Within HSE06 on r²SCAN geometries, Si3Ge (P-4m2) with Mn on 2.08% of the Si sites (7.5×10²⁰ cm⁻³) (ordered alloy, periodic array of neutral dopants, site beside 2 Si and 2 Ge, at the undoped r2SCAN lattice, site symmetry mm2, no spin-orbit coupling) (remark: not checked against measurements; another form is close in energy, and other methods may prefer it; a negative gap means that bands overlap; its carriers are neither clearly free nor bound) is found to have a computed HOMO–LUMO gap of the doped supercell over the sampled k-points of -0.153 eV.
heavily Sn-doped Si3Ge (P-4m2) with 0.521% substitution on the Si sublattice (1.9×10²⁰ cm⁻³) (chemically ordered alloy, neutral supercell dopants, site coordinated by 2 Si + 2 Ge, host r2SCAN lattice constants, mm2 site symmetry, SOC neglected) was studied in r²SCAN (remark: not checked against measurements; another form is close in energy, and other methods may prefer it), where its computed HOMO–LUMO gap of the doped supercell over the sampled k-points equals 0.542 eV.
SiGe:S (F-43m, [S] = 1.5×10²¹ cm⁻³, 6.25% of the Ge sublattice) (ordered alloy, periodically repeated neutral dopants, lattice constants fixed at the undoped r2SCAN values, no SOC) was studied in r²SCAN (remark: not checked against measurements; its carriers are neither clearly free nor bound), where its computed HOMO–LUMO gap of the doped supercell over the sampled k-points equals 0.004 eV.
GaN (P63mc) at a doping level of 2.7×10²¹ cm⁻³ (6.25% substitution of Ga by Ca) (periodic charge-neutral doping, pristine r2SCAN lattice constants, SOC not included) was studied in TASK on r²SCAN geometries (remark: not checked against measurements; a negative gap means that bands overlap), where its computed HOMO–LUMO gap of the doped supercell over the sampled k-points equals -0.018 eV.